We ran HSE06 on the Cᵢ-B(Si) complex in 4H-SiC (4H polytype, charge 0, spin 1/2, on the hexagonal site of Si, about Cs symmetry, nucleus: C with 4 Si at 1.87 to 1.89 Å, 4.29 Å from the atom with the most spin, mean of 2 alike) and found that its isotropic ¹³C hyperfine coupling a is 11.1 MHz, its axial ¹³C hyperfine coupling b (A∥ = a + 2b) is 1.21 MHz, its net spin on the atom (in its Voronoi cell) is 0.012 electrons, its net s spin on the atom (in its PAW sphere) is 0.002 electrons and its net p spin on the atom (in its PAW sphere) is 0.005 electrons.
When the O(C) defect in diamond (C) (charge -1, spin 1/2, about Cs symmetry, nucleus: C with 4 C at 1.49 to 1.55 Å, 1.49 Å from the atom with the most spin) is calculated with PBEsol on HSE06 geometries, the isotropic ¹³C hyperfine coupling a is -9.31 MHz, the axial ¹³C hyperfine coupling b (A∥ = a + 2b) is 1.05 MHz and the net spin on the atom (in its Voronoi cell) is 0.002 electrons.